First-principles data

Q: What does DFT (PBEsol) give for the (010) surface of Ta3As2P [Imm2] (15.2 Å film)?
A: The surface formation energy is 2.84 J/m².

Q: What does rSCAN give for a 2D form of trigonal ordered InSe$_{0.5}$S$_{0.5}$ [P$\bar{3}$m1] (1-layer) (remark: doubtful: it includes the strain energy of another functional's geometry)?
A: The E$_f$ is -0.67 eV atom⁻¹.

Task: estimate the DFT (PBE) result for the (001) surface of orthorhombic lanthanum scandate (film thickness 11.3 Å).
Answer: ionization potential 5.49 eV

Q: What does DFT (PBEsol) give for titanium-site tin in rhombohedral TiZrCN [R3m] (with 14.3% tin)?
A: The DOS within ~0.4 eV of E$_F$ is 0.292 states/eV per atom.

Task: estimate the GFN1-xTB (tight binding) result for rhombohedral Ge$_4$Si$_3$C [R3m].
Answer: DOS within ~0.4 eV of E$_F$ 0.110 states/eV per atom

Task: estimate the DFT (PBE) result for the (100) surface of monoclinic Na$_2$BiSbO$_4$ [C2] (film thickness 8.8 Å).
Answer: mean nearest-neighbour distance 2.125 Å, slab thickness d between the centres of the outermost atoms 8.033 Å and smallest interatomic separation 1.986 Å

Task: estimate the DFT-LDA result for a (100) surface slab of IrPtSi$_2$ (slab thickness of about 7 Å, indexed in the ordered cell, Ir atoms nearest the surface replaced with Ni).
Answer: mean nearest-neighbour distance 2.290 Å, thickness d from the bottommost to the topmost atom 5.038 Å and distance from a substituent to the closest unsubstituted atom of the slab 2.211 Å

Q: What does MACE-MPA-0 (machine-learned potential) give for the (110) surface of TiNbRu2 [P4/mmm] (4.4 Å film)?
A: The surface formation energy is 2.12 J/m².